DFT results

* AlAu$_{5}$Mn (space group #123): DFT-r2SCAN net magnetization 0.00 μB/atom
* Cu4Zn3Ga2 (space group R-3m): DFT-r2SCAN hyperbolic window width 0.00 eV, absorptive part ε$_{2}$ of the interband dielectric function averaged from 800 to 2500 nm 29
* HgAgLiBr$_{4}$ (space group #74): r2SCAN+rVV10 density of states effective mass for electrons 0.26 m0, effective density of states in the conduction band at 300 K 3.4e+18 cm⁻³, energy separation to the next conduction band 0.20 eV, m$_{h}$ 2.6 m0, m$_{h}$* (DOS) 8.1 m0, valence-band effective DOS at 300 K 5.8e+20 cm⁻³
* In$_{3}$Ni$_{2}$La$_{3}$ (space group #12): DFT-r2SCAN resistivity × MFP, worst axis 47.8 ×10⁻¹⁶ Ω m²
* Ca3Rh2Ag (space group P4/mmm): DFT-r2SCAN resistivity × MFP, worst axis 23.0 ×10⁻¹⁶ Ω m²
* claudetite I (arsenious oxide): r2SCAN+rVV10 shifted to the HSE06 gap refractive index n (λ → ∞) 1.96, optical dielectric constant 3.83, refractive index at 589 nm 2.00, birefringence in the long-wavelength limit 0.061, optical anisotropy Δn (589 nm) 0.067, Abbe number V$_{d}$ 29; vs experiment: refractive index = 1.92 (claudetite), size of the birefringence = 0.14 (claudetite, greatest minus least index)
* GaFe$_{2}$Sc (space group #51): DFT-r2SCAN mean Bader effective charge Q$_{B}$ of Sc 1.51 e, mean Bader effective charge Q$_{B}$ of Fe -0.36 e, mean Bader effective charge Q$_{B}$ of Ga -0.79 e
* Ir$_{2}$Zr$_{2}$La (space group #139): DFT-r2SCAN G 32.1 GPa, E-modulus 89.1 GPa, Poisson ratio (ν) 0.39, ρ$_{calc}$ 10.3 g cm⁻³, bulk modulus 132 GPa, universal elastic anisotropy index 0.71
* SnCo$_{2}$La$_{2}$C (space group #71): DFT-r2SCAN (remark: metallic, and in good metals electrons carry most of the heat) bulk modulus divided by modulus of rigidity 2.85, P-wave velocity V$_{P}$ 4.22 km s⁻¹, shear wave velocity 2.06 km s⁻¹, Debye-averaged speed of sound 2.32 km s⁻¹, θ$_{D}$ 253 K, κ$_{min}$ 0.63 W m-1 K-1
* Y8GeAs3Te4 (space group R-3m): r2SCAN+rVV10 electric field gradient V$_{zz}$ at Ge 0.85 ×10²¹ V/m², germanium electric field gradient (EFG) asymmetry parameter 0.00, Ge NQCC (absolute value) 4.03 MHz, highest ν$_{NQR}$(Ge) 0.671 MHz, electric field gradient V$_{zz}$ at As 0.88 ×10²¹ V/m², arsenic electric field gradient (EFG) asymmetry parameter 0.97
* AgRhY (space group #194): DFT-r2SCAN 4d-projected local density of states at the Fermi level per eV per yttrium atom 0.53, 4d-projected local density of states at the Fermi level per eV per rhodium atom 0.43, 4d-projected local density of states at the Fermi level per eV per silver atom 0.062
* CoSr$_{2}$SbO$_{6}$ (space group #12): DFT-HSE06 calculated energy gap 2.80 eV
* NpSr$_{2}$Rb$_{3}$S$_{6}$ (space group #12): r2SCAN+rVV10 density of states effective mass for electrons 5.1 m0, effective density of states in the conduction band at 300 K 2.9e+20 cm⁻³, energy of the next same-spin conduction band above the lowest conduction band 0.00 eV, m$_{h}$ 7.8 m0, m$_{h}$* (DOS) 7.5 m0, valence-band effective DOS at 300 K 5.2e+20 cm⁻³
* ZnNi$_{9}$Co$_{2}$ (space group #123): DFT-r2SCAN electric field gradient V$_{zz}$ at Co -3.91 ×10²¹ V/m², cobalt electric field gradient (EFG) asymmetry parameter 0.00, Co NQCC (absolute value) 39.7 MHz, highest ν$_{NQR}$(Co) 8.51 MHz, electric field gradient V$_{zz}$ at Zn 0.24 ×10²¹ V/m², zinc electric field gradient (EFG) asymmetry parameter 0.00
* HgCdSe2 (space group Cm): r2SCAN+rVV10 average electron effective mass 0.04 m0
* Mn$_{5}$S$_{8}$ (space group #12): DFT-r2SCAN resistivity × MFP, worst axis 53.5 ×10⁻¹⁶ Ω m², spin polarization of the current 100 %